Simulation summary

a single Mg adatom on the bare Ti termination of TiN(111) (unreacted with the surface) was studied in RPBE (remark: the same calculation in r2SCAN+rVV10 missed its lab check; the program warned about an electronic state; the slab's magnetism may be an artefact), where its Eb = E_slab + E_atom − E_slab+atom equals 1.64 eV.
Within rev-vdW-DF2, one adsorbed Au atom on the bare (100) surface of MgO (unreacted with the surface) (remark: the same calculation in r2SCAN+rVV10 missed its lab check) is found to have an Eb = E_slab + E_atom − E_slab+atom of 1.08 eV.
one adsorbed Mo atom on the bare (10-10) surface of GaN (unreacted with the surface) was studied in HSE06+D3(BJ)//r2SCAN+rVV10 (remark: the same calculation in r2SCAN+rVV10 missed its lab check), where its Eb = E_slab + E_atom − E_slab+atom equals 2.58 eV.
Within HSE06+D3(BJ)//r2SCAN+rVV10, a single Rh adatom on 1L-MoTe2 (unreacted with the surface) (remark: the same calculation in r2SCAN+rVV10 missed its lab check) is found to have an Eb = E_slab + E_atom − E_slab+atom of 2.88 eV.
a single Co adatom on Si(111), with one CH3 on each top Si atom (unreacted with the surface) was studied in r2SCAN+rVV10 (remark: this method missed its lab check; an atom lies within the surface), where its Eb = E_slab + E_atom − E_slab+atom equals 3.12 eV.
Within RPBE, an isolated Ru atom on pristine Pnma-NiSi(010) (b < a, c) (including any reaction with the surface) (remark: the same calculation in r2SCAN+rVV10 missed its lab check; it reacts with the surface, and a lower structure may well be missing; the thin slab distorts; the surface is metastable, as it has a lower form) is found to have an Eb = E_slab + E_atom − E_slab+atom of 6.34 eV.
a single Cu adatom on the Ti(0001) surface (unreacted with the surface) was studied in PBEsol (remark: the same calculation in r2SCAN+rVV10 missed its lab check; the program warned about an electronic state; the slab's magnetism may be an artefact), where its Eb = E_slab + E_atom − E_slab+atom equals 3.88 eV.
a single Co adatom on α-cristobalite SiO2(101) with 4.9 Si-CH3 per nm² (unreacted with the surface) was studied in PBEsol (remark: the same calculation in r2SCAN+rVV10 missed its lab check; rests on an intact structure that is metastable against reacting with the surface), where its Eb = E_slab + E_atom − E_slab+atom equals 0.46 eV.